Simulation summary

CCSD(T)//ωB97X-D3(BJ) run on splitting of a free SiH₂(OSiH₃) molecule into neutral SiH(OSiH₃) and H fragments (remark: not checked against measurements) finished: bond dissociation energy at 0 K = 2.41 eV